Computed values

When iron sesquisulfide (R3̄) is calculated with hybrid DFT (HSE06), the magnetic moment per atom is 0.40 μB per atom. We ran r2SCAN+D3(BJ) on VSeS (Pm) (spins alternating (001) planes) (remark: doubtful: it includes the strain energy of another functional's geometry) and found that its total energy referenced to the ferromagnetically initialised calculation is 1.08 meV per V atom. We ran DFT (PBEsol) on Ti₂Hf₃O₁₀ (R3̄m) and found that its E_form is -3.28 eV/atom. We ran WC on Hg7Se5Te2 (R3m) (remark: doubtful: it includes the strain energy of another functional's geometry) and found that its E_form is -0.20 eV/atom.